DFT results

Within HSE06, ordered Cu2Sn0.5Si0.5Te3 in Cm is found to have a near-Fermi-level density of states (DOS, window half-width ≈ 0.4 eV) of 0.067 states/eV per atom.
Within HISS, the (11-20) surface of SrCaNCl in R3m (11.2 Å film) is found to have a valence band maximum below the vacuum level of 3.36 eV.
ordered Sc0.25Ga0.25Al0.5N in Pm was studied in PBEsol, where its mean atomic volume equals 11.6 A^3/atom.
Within PET-OMat-S (machine-learned potential), Co2Cu5 in C2/m is found to have a mean atomic volume of 11.5 A^3/atom.
When CeCl6Cs2Na (Fm-3m) is measured, a = 10.946 Å (cubic elpasolite, 300 K). Within PBEsol, elpasolite CeCl6Cs2Na is found to have an a-axis length of 10.86 Å.
trirutile-type Bi2MgO6(001) (9.8 Å thick film) was studied in r2SCAN, where its valence band maximum below the vacuum level equals 7.05 eV.
The (110) surface of TiMnPtAl in F-43m (6.3 Å film) was studied in r2SCAN, where its surface energy γ equals 1.62 J/m^2.
CaLiSb(001) in Pnma (12.3 Å thick film) was studied in r2SCAN, where its surface energy γ equals 0.76 J/m^2.